Calculated properties

r²SCAN gives monoclinic Ca2 Pt6 Sb1 in C2/m, No. 12 a mean Bader atomic volume of calcium of 12.7 Å3, a mean Bader atomic volume of platinum of 21.3 Å3 and a mean Bader atomic volume of antimony of 17.9 Å3.
r²SCAN predicts that rhombohedral F7 Gd2 Na1 in R-3m, No. 166 has an abs(CQ) for Gd of 502 MHz and a highest-frequency Gd NQR line of 251 MHz.